Task: estimate the r2SCAN meta-GGA result for SrY2O4 (space group Pnma).
Answer: r2SCAN Boltzmann-transport lattice thermal conductivity κl along the best-conducting direction at 300 K 7.19 W m⁻¹ K⁻¹

Task: estimate the r²SCAN+rVV10 result for In3Ir5S12 (space group C2/c) (temperature: 300).
Answer: r2SCAN Boltzmann-transport lattice thermal conductivity κl along the best-conducting direction at 300 K 11.91 W m⁻¹ K⁻¹, isotope-pure κph at T = 300 K, averaged over directions (BTE, r2SCAN) 11.35 W m⁻¹ K⁻¹, proportion of heat-carrying phonon scattering due to four-phonon interactions in an r2SCAN BTE calculation at 300 K 3.5 %, Λ at κ_cum/κL = 0.5 (r2SCAN phonon BTE, 300 K) 198.3 nm, κ_lat along the a axis at 300 K from the phonon Boltzmann equation in r2SCAN 11.88 W m⁻¹ K⁻¹ and r2SCAN lattice thermal conductivity κL in the b direction at 300 K from the phonon Boltzmann equation 11.66 W m⁻¹ K⁻¹

Q: What does r2SCAN meta-GGA give for AlBN2 (space group P-4m2) (temperature: 300, grain: 20)?
A: The r2SCAN Boltzmann-transport lattice thermal conductivity κl along the best-conducting direction at 300 K is 100.57 W m⁻¹ K⁻¹, the isotope-pure κph at T = 300 K, averaged over directions (BTE, r2SCAN) is 94.22 W m⁻¹ K⁻¹, the proportion of heat-carrying phonon scattering due to four-phonon interactions in an r2SCAN BTE calculation at 300 K is 2.6 %, the Λ at κ_cum/κL = 0.5 (r2SCAN phonon BTE, 300 K) is 68.1 nm, the κ_lat along the a axis at 300 K from the phonon Boltzmann equation in r2SCAN is 100.57 W m⁻¹ K⁻¹ and the r2SCAN lattice thermal conductivity κL in the b direction at 300 K from the phonon Boltzmann equation is 100.57 W m⁻¹ K⁻¹.

Task: estimate the r2SCAN meta-GGA result for Ag2SiO3 (space group P212121) (temperature: 300).
Answer: r2SCAN Boltzmann-transport lattice thermal conductivity κl along the best-conducting direction at 300 K 2.02 W m⁻¹ K⁻¹, isotope-pure κph at T = 300 K, averaged over directions (BTE, r2SCAN) 1.51 W m⁻¹ K⁻¹, proportion of heat-carrying phonon scattering due to four-phonon interactions in an r2SCAN BTE calculation at 300 K 12.9 %, Λ at κ_cum/κL = 0.5 (r2SCAN phonon BTE, 300 K) 6.9 nm, κ_lat along the a axis at 300 K from the phonon Boltzmann equation in r2SCAN 2.02 W m⁻¹ K⁻¹ and r2SCAN lattice thermal conductivity κL in the b direction at 300 K from the phonon Boltzmann equation 1.09 W m⁻¹ K⁻¹

Q: What does r2SCAN meta-GGA give for LaTiSbO6 (space group P312)?
A: The r2SCAN Boltzmann-transport lattice thermal conductivity κl along the best-conducting direction at 300 K is 5.30 W m⁻¹ K⁻¹.

Q: What does r2SCAN meta-GGA give for ZnGa2GeN4 (space group I-42m) (temperature: 300, grain: 20)?
A: The r2SCAN Boltzmann-transport lattice thermal conductivity κl along the best-conducting direction at 300 K is 91.99 W m⁻¹ K⁻¹, the isotope-pure κph at T = 300 K, averaged over directions (BTE, r2SCAN) is 98.18 W m⁻¹ K⁻¹, the proportion of heat-carrying phonon scattering due to four-phonon interactions in an r2SCAN BTE calculation at 300 K is 3.4 %, the Λ at κ_cum/κL = 0.5 (r2SCAN phonon BTE, 300 K) is 353.6 nm, the κ_lat along the a axis at 300 K from the phonon Boltzmann equation in r2SCAN is 87.01 W m⁻¹ K⁻¹ and the r2SCAN lattice thermal conductivity κL in the b direction at 300 K from the phonon Boltzmann equation is 87.01 W m⁻¹ K⁻¹.

Q: What does r2SCAN meta-GGA give for Zn2BeO3 (space group Cmc21) (temperature: 300)?
A: The r2SCAN Boltzmann-transport lattice thermal conductivity κl along the best-conducting direction at 300 K is 21.87 W m⁻¹ K⁻¹, the isotope-pure κph at T = 300 K, averaged over directions (BTE, r2SCAN) is 21.73 W m⁻¹ K⁻¹, the proportion of heat-carrying phonon scattering due to four-phonon interactions in an r2SCAN BTE calculation at 300 K is 5.2 %, the Λ at κ_cum/κL = 0.5 (r2SCAN phonon BTE, 300 K) is 164.7 nm, the κ_lat along the a axis at 300 K from the phonon Boltzmann equation in r2SCAN is 18.58 W m⁻¹ K⁻¹ and the r2SCAN lattice thermal conductivity κL in the b direction at 300 K from the phonon Boltzmann equation is 20.95 W m⁻¹ K⁻¹.

Q: What does r²SCAN+rVV10 give for ZnIn2SnP4 (space group I-4) (temperature: 300, grain: 1000)?
A: The r2SCAN Boltzmann-transport lattice thermal conductivity κl along the best-conducting direction at 300 K is 41.55 W m⁻¹ K⁻¹, the isotope-pure κph at T = 300 K, averaged over directions (BTE, r2SCAN) is 43.09 W m⁻¹ K⁻¹, the proportion of heat-carrying phonon scattering due to four-phonon interactions in an r2SCAN BTE calculation at 300 K is 21.1 %, the Λ at κ_cum/κL = 0.5 (r2SCAN phonon BTE, 300 K) is 512.2 nm, the κ_lat along the a axis at 300 K from the phonon Boltzmann equation in r2SCAN is 41.55 W m⁻¹ K⁻¹ and the r2SCAN lattice thermal conductivity κL in the b direction at 300 K from the phonon Boltzmann equation is 41.55 W m⁻¹ K⁻¹.

Task: estimate the r2SCAN meta-GGA result for BaZn2N2 (space group I41/amd) (temperature: 300).
Answer: r2SCAN Boltzmann-transport lattice thermal conductivity κl along the best-conducting direction at 300 K 4.73 W m⁻¹ K⁻¹, isotope-pure κph at T = 300 K, averaged over directions (BTE, r2SCAN) 3.99 W m⁻¹ K⁻¹, proportion of heat-carrying phonon scattering due to four-phonon interactions in an r2SCAN BTE calculation at 300 K 14.3 %, Λ at κ_cum/κL = 0.5 (r2SCAN phonon BTE, 300 K) 13.6 nm, κ_lat along the a axis at 300 K from the phonon Boltzmann equation in r2SCAN 4.73 W m⁻¹ K⁻¹ and r2SCAN lattice thermal conductivity κL in the b direction at 300 K from the phonon Boltzmann equation 4.73 W m⁻¹ K⁻¹

Q: What does r2SCAN meta-GGA give for Lu4HfGe2O12 (space group Cm)?
A: The r2SCAN Boltzmann-transport lattice thermal conductivity κl along the best-conducting direction at 300 K is 13.08 W m⁻¹ K⁻¹.

Task: estimate the r2SCAN meta-GGA result for CsNb3O8 (space group Cmcm) (temperature: 300).
Answer: r2SCAN Boltzmann-transport lattice thermal conductivity κl along the best-conducting direction at 300 K 4.67 W m⁻¹ K⁻¹, isotope-pure κph at T = 300 K, averaged over directions (BTE, r2SCAN) 2.55 W m⁻¹ K⁻¹, proportion of heat-carrying phonon scattering due to four-phonon interactions in an r2SCAN BTE calculation at 300 K 11.2 %, Λ at κ_cum/κL = 0.5 (r2SCAN phonon BTE, 300 K) 7.0 nm, κ_lat along the a axis at 300 K from the phonon Boltzmann equation in r2SCAN 4.67 W m⁻¹ K⁻¹ and r2SCAN lattice thermal conductivity κL in the b direction at 300 K from the phonon Boltzmann equation 1.00 W m⁻¹ K⁻¹

Q: What does r2SCAN meta-GGA give for GaAsO4 (space group Cmmm) (temperature: 300, grain: 20)?
A: The r2SCAN Boltzmann-transport lattice thermal conductivity κl along the best-conducting direction at 300 K is 41.03 W m⁻¹ K⁻¹, the isotope-pure κph at T = 300 K, averaged over directions (BTE, r2SCAN) is 30.51 W m⁻¹ K⁻¹, the proportion of heat-carrying phonon scattering due to four-phonon interactions in an r2SCAN BTE calculation at 300 K is 9.0 %, the Λ at κ_cum/κL = 0.5 (r2SCAN phonon BTE, 300 K) is 47.4 nm, the κ_lat along the a axis at 300 K from the phonon Boltzmann equation in r2SCAN is 13.20 W m⁻¹ K⁻¹ and the r2SCAN lattice thermal conductivity κL in the b direction at 300 K from the phonon Boltzmann equation is 36.38 W m⁻¹ K⁻¹.

Task: estimate the r2SCAN meta-GGA result for K2Mg4SiAs2 (space group I4/mmm) (temperature: 300).
Answer: r2SCAN Boltzmann-transport lattice thermal conductivity κl along the best-conducting direction at 300 K 6.05 W m⁻¹ K⁻¹, isotope-pure κph at T = 300 K, averaged over directions (BTE, r2SCAN) 4.64 W m⁻¹ K⁻¹, proportion of heat-carrying phonon scattering due to four-phonon interactions in an r2SCAN BTE calculation at 300 K 9.6 %, Λ at κ_cum/κL = 0.5 (r2SCAN phonon BTE, 300 K) 27.6 nm, κ_lat along the a axis at 300 K from the phonon Boltzmann equation in r2SCAN 6.05 W m⁻¹ K⁻¹ and r2SCAN lattice thermal conductivity κL in the b direction at 300 K from the phonon Boltzmann equation 6.05 W m⁻¹ K⁻¹

Q: What does r²SCAN+rVV10 give for Cs2WSe4 (space group Pnma) (temperature: 300)?
A: The r2SCAN Boltzmann-transport lattice thermal conductivity κl along the best-conducting direction at 300 K is 0.46 W m⁻¹ K⁻¹, the isotope-pure κph at T = 300 K, averaged over directions (BTE, r2SCAN) is 0.35 W m⁻¹ K⁻¹, the proportion of heat-carrying phonon scattering due to four-phonon interactions in an r2SCAN BTE calculation at 300 K is 16.9 %, the Λ at κ_cum/κL = 0.5 (r2SCAN phonon BTE, 300 K) is 11.0 nm, the κ_lat along the a axis at 300 K from the phonon Boltzmann equation in r2SCAN is 0.29 W m⁻¹ K⁻¹ and the r2SCAN lattice thermal conductivity κL in the b direction at 300 K from the phonon Boltzmann equation is 0.46 W m⁻¹ K⁻¹.

Q: What does r²SCAN+rVV10 give for NiGeS (space group Pca21)?
A: The r2SCAN Boltzmann-transport lattice thermal conductivity κl along the best-conducting direction at 300 K is 18.96 W m⁻¹ K⁻¹.

Q: What does r2SCAN meta-GGA give for Mg2ZnO3 (space group Immm) (temperature: 300)?
A: The r2SCAN Boltzmann-transport lattice thermal conductivity κl along the best-conducting direction at 300 K is 19.31 W m⁻¹ K⁻¹, the isotope-pure κph at T = 300 K, averaged over directions (BTE, r2SCAN) is 17.49 W m⁻¹ K⁻¹, the proportion of heat-carrying phonon scattering due to four-phonon interactions in an r2SCAN BTE calculation at 300 K is 10.4 %, the Λ at κ_cum/κL = 0.5 (r2SCAN phonon BTE, 300 K) is 183.0 nm, the κ_lat along the a axis at 300 K from the phonon Boltzmann equation in r2SCAN is 19.31 W m⁻¹ K⁻¹ and the r2SCAN lattice thermal conductivity κL in the b direction at 300 K from the phonon Boltzmann equation is 15.50 W m⁻¹ K⁻¹.

Task: estimate the r2SCAN meta-GGA result for ZnCoSe2 (space group P-4m2) (temperature: 300) (remark: without scattering by spins).
Answer: r2SCAN Boltzmann-transport lattice thermal conductivity κl along the best-conducting direction at 300 K 22.11 W m⁻¹ K⁻¹, isotope-pure κph at T = 300 K, averaged over directions (BTE, r2SCAN) 22.53 W m⁻¹ K⁻¹, κ_lat along the a axis at 300 K from the phonon Boltzmann equation in r2SCAN 22.11 W m⁻¹ K⁻¹, r2SCAN lattice thermal conductivity κL in the b direction at 300 K from the phonon Boltzmann equation 22.11 W m⁻¹ K⁻¹ and c-axis lattice thermal conductivity at 300 K from the Boltzmann transport equation with r2SCAN 20.08 W m⁻¹ K⁻¹

Q: What does r2SCAN meta-GGA give for ScNb3O6 (space group P6322) (temperature: 300)?
A: The r2SCAN Boltzmann-transport lattice thermal conductivity κl along the best-conducting direction at 300 K is 33.01 W m⁻¹ K⁻¹, the isotope-pure κph at T = 300 K, averaged over directions (BTE, r2SCAN) is 25.90 W m⁻¹ K⁻¹, the proportion of heat-carrying phonon scattering due to four-phonon interactions in an r2SCAN BTE calculation at 300 K is 2.1 %, the Λ at κ_cum/κL = 0.5 (r2SCAN phonon BTE, 300 K) is 67.1 nm, the κ_lat along the a axis at 300 K from the phonon Boltzmann equation in r2SCAN is 33.01 W m⁻¹ K⁻¹ and the r2SCAN lattice thermal conductivity κL in the b direction at 300 K from the phonon Boltzmann equation is 33.01 W m⁻¹ K⁻¹.

Task: estimate the r2SCAN meta-GGA result for monoclinic RuP4 (temperature: 300).
Answer: r2SCAN Boltzmann-transport lattice thermal conductivity κl along the best-conducting direction at 300 K 25.28 W m⁻¹ K⁻¹, isotope-pure κph at T = 300 K, averaged over directions (BTE, r2SCAN) 23.13 W m⁻¹ K⁻¹, proportion of heat-carrying phonon scattering due to four-phonon interactions in an r2SCAN BTE calculation at 300 K 3.5 %, Λ at κ_cum/κL = 0.5 (r2SCAN phonon BTE, 300 K) 90.8 nm, κ_lat along the a axis at 300 K from the phonon Boltzmann equation in r2SCAN 21.25 W m⁻¹ K⁻¹ and r2SCAN lattice thermal conductivity κL in the b direction at 300 K from the phonon Boltzmann equation 20.59 W m⁻¹ K⁻¹

Q: What does r²SCAN+rVV10 give for Sr3SnI2 (space group C2/m) (temperature: 300)?
A: The r2SCAN Boltzmann-transport lattice thermal conductivity κl along the best-conducting direction at 300 K is 0.62 W m⁻¹ K⁻¹, the isotope-pure κph at T = 300 K, averaged over directions (BTE, r2SCAN) is 0.56 W m⁻¹ K⁻¹, the proportion of heat-carrying phonon scattering due to four-phonon interactions in an r2SCAN BTE calculation at 300 K is 20.0 %, the Λ at κ_cum/κL = 0.5 (r2SCAN phonon BTE, 300 K) is 11.0 nm, the κ_lat along the a axis at 300 K from the phonon Boltzmann equation in r2SCAN is 0.61 W m⁻¹ K⁻¹ and the r2SCAN lattice thermal conductivity κL in the b direction at 300 K from the phonon Boltzmann equation is 0.54 W m⁻¹ K⁻¹.

Q: What does r²SCAN+rVV10 give for Be2GeS4 (space group I-4) (temperature: 300)?
A: The r2SCAN Boltzmann-transport lattice thermal conductivity κl along the best-conducting direction at 300 K is 25.55 W m⁻¹ K⁻¹, the isotope-pure κph at T = 300 K, averaged over directions (BTE, r2SCAN) is 26.88 W m⁻¹ K⁻¹, the proportion of heat-carrying phonon scattering due to four-phonon interactions in an r2SCAN BTE calculation at 300 K is 3.0 %, the Λ at κ_cum/κL = 0.5 (r2SCAN phonon BTE, 300 K) is 123.7 nm, the κ_lat along the a axis at 300 K from the phonon Boltzmann equation in r2SCAN is 25.55 W m⁻¹ K⁻¹ and the r2SCAN lattice thermal conductivity κL in the b direction at 300 K from the phonon Boltzmann equation is 25.55 W m⁻¹ K⁻¹.

Q: What does r2SCAN meta-GGA give for CuBe6AlSe8 (space group P-42m) (temperature: 300)?
A: The r2SCAN Boltzmann-transport lattice thermal conductivity κl along the best-conducting direction at 300 K is 21.53 W m⁻¹ K⁻¹, the isotope-pure κph at T = 300 K, averaged over directions (BTE, r2SCAN) is 22.31 W m⁻¹ K⁻¹, the proportion of heat-carrying phonon scattering due to four-phonon interactions in an r2SCAN BTE calculation at 300 K is 7.5 %, the Λ at κ_cum/κL = 0.5 (r2SCAN phonon BTE, 300 K) is 208.8 nm, the κ_lat along the a axis at 300 K from the phonon Boltzmann equation in r2SCAN is 21.53 W m⁻¹ K⁻¹ and the r2SCAN lattice thermal conductivity κL in the b direction at 300 K from the phonon Boltzmann equation is 21.53 W m⁻¹ K⁻¹.

Q: What does r²SCAN+rVV10 give for PdBr2 (space group R-3)?
A: The r2SCAN Boltzmann-transport lattice thermal conductivity κl along the best-conducting direction at 300 K is 0.81 W m⁻¹ K⁻¹.

Q: What does r2SCAN meta-GGA give for CaIn2O4 (space group Fd-3m) (temperature: 300)?
A: The r2SCAN Boltzmann-transport lattice thermal conductivity κl along the best-conducting direction at 300 K is 14.62 W m⁻¹ K⁻¹, the isotope-pure κph at T = 300 K, averaged over directions (BTE, r2SCAN) is 14.69 W m⁻¹ K⁻¹, the proportion of heat-carrying phonon scattering due to four-phonon interactions in an r2SCAN BTE calculation at 300 K is 3.7 %, the Λ at κ_cum/κL = 0.5 (r2SCAN phonon BTE, 300 K) is 144.3 nm, the κ_lat along the a axis at 300 K from the phonon Boltzmann equation in r2SCAN is 14.62 W m⁻¹ K⁻¹ and the r2SCAN lattice thermal conductivity κL in the b direction at 300 K from the phonon Boltzmann equation is 14.62 W m⁻¹ K⁻¹.

Q: What does r²SCAN+rVV10 give for Mg2AlAsN4 (space group I-4) (temperature: 300)?
A: The r2SCAN Boltzmann-transport lattice thermal conductivity κl along the best-conducting direction at 300 K is 64.88 W m⁻¹ K⁻¹, the isotope-pure κph at T = 300 K, averaged over directions (BTE, r2SCAN) is 65.30 W m⁻¹ K⁻¹, the proportion of heat-carrying phonon scattering due to four-phonon interactions in an r2SCAN BTE calculation at 300 K is 1.8 %, the Λ at κ_cum/κL = 0.5 (r2SCAN phonon BTE, 300 K) is 148.8 nm, the κ_lat along the a axis at 300 K from the phonon Boltzmann equation in r2SCAN is 61.54 W m⁻¹ K⁻¹ and the r2SCAN lattice thermal conductivity κL in the b direction at 300 K from the phonon Boltzmann equation is 61.54 W m⁻¹ K⁻¹.

Task: estimate the r²SCAN+rVV10 result for CaIr4Sn2Sb10 (space group P1) (temperature: 300).
Answer: r2SCAN Boltzmann-transport lattice thermal conductivity κl along the best-conducting direction at 300 K 1.45 W m⁻¹ K⁻¹, isotope-pure κph at T = 300 K, averaged over directions (BTE, r2SCAN) 1.30 W m⁻¹ K⁻¹, proportion of heat-carrying phonon scattering due to four-phonon interactions in an r2SCAN BTE calculation at 300 K 30.0 %, Λ at κ_cum/κL = 0.5 (r2SCAN phonon BTE, 300 K) 22.6 nm, κ_lat along the a axis at 300 K from the phonon Boltzmann equation in r2SCAN 1.32 W m⁻¹ K⁻¹ and r2SCAN lattice thermal conductivity κL in the b direction at 300 K from the phonon Boltzmann equation 1.23 W m⁻¹ K⁻¹

Task: estimate the r²SCAN+rVV10 result for AgHg2AlTe4 (space group Pc) (temperature: 300).
Answer: r2SCAN Boltzmann-transport lattice thermal conductivity κl along the best-conducting direction at 300 K 0.42 W m⁻¹ K⁻¹, isotope-pure κph at T = 300 K, averaged over directions (BTE, r2SCAN) 0.38 W m⁻¹ K⁻¹, proportion of heat-carrying phonon scattering due to four-phonon interactions in an r2SCAN BTE calculation at 300 K 34.5 %, Λ at κ_cum/κL = 0.5 (r2SCAN phonon BTE, 300 K) 17.2 nm, κ_lat along the a axis at 300 K from the phonon Boltzmann equation in r2SCAN 0.41 W m⁻¹ K⁻¹ and r2SCAN lattice thermal conductivity κL in the b direction at 300 K from the phonon Boltzmann equation 0.32 W m⁻¹ K⁻¹

Q: What does r2SCAN meta-GGA give for Tl2Ca2Pb2Mg3Ge4Se16 (space group I-42d) (temperature: 300)?
A: The r2SCAN Boltzmann-transport lattice thermal conductivity κl along the best-conducting direction at 300 K is 0.33 W m⁻¹ K⁻¹, the isotope-pure κph at T = 300 K, averaged over directions (BTE, r2SCAN) is 0.32 W m⁻¹ K⁻¹, the proportion of heat-carrying phonon scattering due to four-phonon interactions in an r2SCAN BTE calculation at 300 K is 17.0 %, the Λ at κ_cum/κL = 0.5 (r2SCAN phonon BTE, 300 K) is 19.1 nm, the κ_lat along the a axis at 300 K from the phonon Boltzmann equation in r2SCAN is 0.33 W m⁻¹ K⁻¹ and the r2SCAN lattice thermal conductivity κL in the b direction at 300 K from the phonon Boltzmann equation is 0.33 W m⁻¹ K⁻¹.

Task: estimate the r2SCAN meta-GGA result for CuBeGaSe3 (space group Cm).
Answer: r2SCAN Boltzmann-transport lattice thermal conductivity κl along the best-conducting direction at 300 K 12.21 W m⁻¹ K⁻¹

Task: estimate the r2SCAN meta-GGA result for InAl3Sb4 (space group I-42m) (temperature: 300).
Answer: r2SCAN Boltzmann-transport lattice thermal conductivity κl along the best-conducting direction at 300 K 20.83 W m⁻¹ K⁻¹, isotope-pure κph at T = 300 K, averaged over directions (BTE, r2SCAN) 20.34 W m⁻¹ K⁻¹, proportion of heat-carrying phonon scattering due to four-phonon interactions in an r2SCAN BTE calculation at 300 K 13.6 %, Λ at κ_cum/κL = 0.5 (r2SCAN phonon BTE, 300 K) 378.9 nm, κ_lat along the a axis at 300 K from the phonon Boltzmann equation in r2SCAN 20.83 W m⁻¹ K⁻¹ and r2SCAN lattice thermal conductivity κL in the b direction at 300 K from the phonon Boltzmann equation 20.83 W m⁻¹ K⁻¹

Task: estimate the r²SCAN+rVV10 result for Cd4SiAs4 (space group P-421c) (temperature: 300).
Answer: r2SCAN Boltzmann-transport lattice thermal conductivity κl along the best-conducting direction at 300 K 0.60 W m⁻¹ K⁻¹, isotope-pure κph at T = 300 K, averaged over directions (BTE, r2SCAN) 0.57 W m⁻¹ K⁻¹, proportion of heat-carrying phonon scattering due to four-phonon interactions in an r2SCAN BTE calculation at 300 K 14.0 %, Λ at κ_cum/κL = 0.5 (r2SCAN phonon BTE, 300 K) 4.3 nm, κ_lat along the a axis at 300 K from the phonon Boltzmann equation in r2SCAN 0.60 W m⁻¹ K⁻¹ and r2SCAN lattice thermal conductivity κL in the b direction at 300 K from the phonon Boltzmann equation 0.60 W m⁻¹ K⁻¹

Task: estimate the r²SCAN+rVV10 result for chalcopyrite AgInTe2 (temperature: 300).
Answer: r2SCAN Boltzmann-transport lattice thermal conductivity κl along the best-conducting direction at 300 K 1.69 W m⁻¹ K⁻¹, isotope-pure κph at T = 300 K, averaged over directions (BTE, r2SCAN) 1.60 W m⁻¹ K⁻¹, proportion of heat-carrying phonon scattering due to four-phonon interactions in an r2SCAN BTE calculation at 300 K 35.0 %, Λ at κ_cum/κL = 0.5 (r2SCAN phonon BTE, 300 K) 96.3 nm, κ_lat along the a axis at 300 K from the phonon Boltzmann equation in r2SCAN 1.55 W m⁻¹ K⁻¹ and r2SCAN lattice thermal conductivity κL in the b direction at 300 K from the phonon Boltzmann equation 1.55 W m⁻¹ K⁻¹
In the lab, AgInTe2 (I-42d) shows a thermal conductivity of 1.55 W/(m K) (chalcopyrite).